Computed values

r²SCAN predicts that tetragonal BaTiO3 (P4mm) has a ΔEf of -3.45 eV per atom. Experiment gives BaTiO3 (P4mm) a formation enthalpy of -1659.8 kJ/mol (298 K).